the first transition state in the aqueous oxidation of the Si-As bond of SiH2(OH)-AsH2 (a cluster model of arsenic-doped silicon) by HO2⁻ (3 further explicit waters, etchant at 1 mol/L, multistep oxidation; at this point: Si-O forms) was studied in B3LYP-D4/C-PCM, where its length of the Si–As bond to the leaving group equals 2.379 Å, its imaginary frequency (absolute value) equals 78 cm^-1, its length of the forming Si–O bond equals 2.482 Å and its angle θ between the incipient bond and the bond to the leaving group (LG) equals 78 deg. the second intermediate in the aqueous oxidation of the Si-As bond of SiH2(OH)-AsH2 (a cluster model of arsenic-doped silicon) by peracetic acid (3 further explicit waters, etchant at 1 mol/L, multistep oxidation; at this point: adduct after the oxidant has split) was studied in B3LYP-D4/C-PCM, where its length of the Si–As bond to the leaving group equals 2.465 Å. Within B3LYP-D4/C-PCM, the second transition state in the aqueous oxidation of the Si-As bond of Si(OH)3-AsH2 (a cluster model of arsenic-doped silicon) by H2O2 (3 further explicit waters, etchant at 1 mol/L, multistep oxidation; at this point: H transfer) is found to have a length of the Si–As bond to the leaving group of 2.411 Å and an imaginary frequency (absolute value) of 458 cm^-1. the third transition state in the aqueous cleavage of the Si-As bond of Si(OH)3-AsH2 (a cluster model of arsenic-doped silicon) by HF2⁻ (3 further explicit waters, etchant at 1 mol/L, associative path; at this point: H transfer) was studied in B3LYP-D4/C-PCM, where its length of the Si–As bond to the leaving group equals 4.004 Å and its imaginary frequency (absolute value) equals 820 cm^-1. Within B3LYP-D4/C-PCM, the intermediate in the aqueous cleavage of the Si-As bond of SiH2(OH)-AsH2 (a cluster model of arsenic-doped silicon) by HF2⁻ (3 further explicit waters, etchant at 1 mol/L, associative path; at this point: adduct) is found to have a length of the Si–As bond to the leaving group of 2.402 Å, a new Si–F bond length of 1.765 Å and a bond angle between the newly attached and departing groups of 91 deg. Within B3LYP-D4/C-PCM, the first transition state in the aqueous oxidation of the Si-As bond of Si(OH)3-AsH2 (a cluster model of arsenic-doped silicon) by H2O2 (3 further explicit waters, etchant at 1 mol/L, multistep oxidation; at this point: Si-O forms and H transfer) is found to have a length of the Si–As bond to the leaving group of 2.404 Å, an imaginary frequency (absolute value) of 527 cm^-1, a length of the forming Si–O bond of 1.973 Å and an angle θ between the incipient bond and the bond to the leaving group (LG) of 82 deg. Within B3LYP-D4/C-PCM, the second transition state in the aqueous oxidation of the Si-As bond of Si(OH)3-AsH2 (a cluster model of arsenic-doped silicon) by HO2⁻ (3 further explicit waters, etchant at 1 mol/L, multistep oxidation; at this point: As-O forms, Si-As breaks, O-O breaks and H transfer) is found to have a length of the Si–As bond to the leaving group of 2.647 Å and an imaginary frequency (absolute value) of 360 cm^-1. the third transition state in the aqueous oxidation of the Si-As bond of SiH2(OH)-AsH2 (a cluster model of arsenic-doped silicon) by peracetic acid (3 further explicit waters, etchant at 1 mol/L, multistep oxidation; at this point: Si-As breaks) was studied in B3LYP-D4/C-PCM, where its length of the Si–As bond to the leaving group equals 2.677 Å and its imaginary frequency (absolute value) equals 125 cm^-1. the second transition state in the aqueous cleavage of the Si-As bond of SiH2(OH)-AsH2 (a cluster model of arsenic-doped silicon) by HF (3 further explicit waters, etchant at 1 mol/L, associative path; at this point: Si-As breaks and 2 H transfers) was studied in B3LYP-D4/C-PCM, where its length of the Si–As bond to the leaving group equals 2.644 Å and its imaginary frequency (absolute value) equals 853 cm^-1. the first transition state in the aqueous oxidation of the Si-As bond of Si(OH)3-AsH2 (a cluster model of arsenic-doped silicon) by peracetic acid (3 further explicit waters, etchant at 1 mol/L, multistep oxidation; at this point: As-O forms and O-O breaks) was studied in B3LYP-D4/C-PCM, where its length of the Si–As bond to the leaving group equals 2.376 Å and its imaginary frequency (absolute value) equals 502 cm^-1. the second transition state in the aqueous cleavage of the Si-As bond of Si(OH)3-AsH2 (a cluster model of arsenic-doped silicon) by HF (3 further explicit waters, etchant at 1 mol/L, associative path; at this point: Si-As breaks) was studied in B3LYP-D4/C-PCM, where its length of the Si–As bond to the leaving group equals 3.084 Å and its imaginary frequency (absolute value) equals 118 cm^-1. Within B3LYP-D4/C-PCM, the first transition state in the aqueous cleavage of the Si-As bond of Si(OH)3-AsH2 (a cluster model of arsenic-doped silicon) by HF (3 further explicit waters, etchant at 1 mol/L, associative path; at this point: Si-F forms) is found to have a length of the Si–As bond to the leaving group of 2.373 Å, an imaginary frequency (absolute value) of 168 cm^-1, a length of the forming Si–F bond of 2.235 Å and an angle θ between the incipient bond and the bond to the leaving group (LG) of 79 deg. Within B3LYP-D4/C-PCM, the second transition state in the aqueous oxidation of the Si-As bond of SiH2(OH)-AsH2 (a cluster model of arsenic-doped silicon) by peracetic acid (3 further explicit waters, etchant at 1 mol/L, multistep oxidation; at this point: Si-O forms) is found to have a length of the Si–As bond to the leaving group of 2.432 Å, an imaginary frequency (absolute value) of 50 cm^-1, a length of the forming Si–O bond of 2.544 Å and an angle θ between the incipient bond and the bond to the leaving group (LG) of 73 deg. Within B3LYP-D4/C-PCM, the second transition state in the aqueous cleavage of the Si-As bond of Si(OH)3-AsH2 (a cluster model of arsenic-doped silicon) by F⁻ (3 further explicit waters, etchant at 1 mol/L, associative path; at this point: Si-As breaks) is found to have a length of the Si–As bond to the leaving group of 3.002 Å and an imaginary frequency (absolute value) of 113 cm^-1.